DFT results

Formula; Case; Method; Remark; Net spin on the atom (in its Voronoi cell) [electrons]
Si; Tl substitutional, charge 0, spin 1/2, about C3v symmetry, nucleus: Si with 4 Si at 2.35 to 2.36 Å, 7.89 Å from the atom with the most spin, mean of 3 alike; r²SCAN on HSE06 geometries; probably depends on the cell's size; 0.010
4H-SiC; Ti in an interstitial position, 4H polytype, charge +3, spin 1/2, about Cs symmetry, nucleus: Si with 4 C at 1.84 to 1.97 Å and 1 Ti at 2.54 Å, 2.54 Å from the atom with the most spin; PBEsol on HSE06 geometries; a mean over unlike nuclei or directions; 0.026